Calculated properties

Formula	Symmetry	System	Theory	Calculated Eg [eV]
MnCo3	P4/mmm	-1% biaxial strain in the (001) plane	r2SCAN+rVV10	0.00
Ge8SSe7	Pm	+3% biaxial strain in the (001) plane	rev-vdW-DF2	0.88
HfTiZr2O8	P-42m	+1.5% uniaxial strain along [001]	HSE06	5.04
LaTaO4	I-4m2	-0.5% uniaxial strain along [110]	HSE06@PBE	4.19
CdH2O2	-	two-dimensional structure	r2SCAN	2.89
Na2ClBr	R-3m	-	PBE0@PBE	6.09
Fe2CoNi	I-4m2	+1.2% uniaxial strain along [110]	PBEsol	0.00
AlBN2	P3m1	-3% biaxial strain in the (0001) plane	PBEsol	3.20